Simulation summary

Formula	System	Method	Remark	log10 of the uptake rate ratio, TiSi<sub>2</sub>(001) versus SiO<sub>2</sub>, 150 °C	log10 of the uptake rate ratio, TiSi<sub>2</sub>(001) versus SiO<sub>2</sub>, 350 °C
bare C54-TiSi<sub>2</sub>(001) surface relative to amorphous SiO<sub>2</sub> (OH density 4.1 nm⁻²)	initial uptake of (ethylcyclopentadienyl)(pyrrolyl)ruthenium with no inhibitor, gas-phase precursor at a pressure of 10 Pa	transition-state theory on optB88-vdW//r2SCAN+rVV10 (no better than guessing on published processes)	r2SCAN+rVV10 missed its lab check on sticking probabilities; first steps on ideal surfaces, not a film's selectivity; one patch of a glass that a learned potential made; the slab has a lower form; this approach missed its lab check on selectivity; uptake on SiO2 is rough; uptake on TiSi2(001) may be too high	0.0	2.1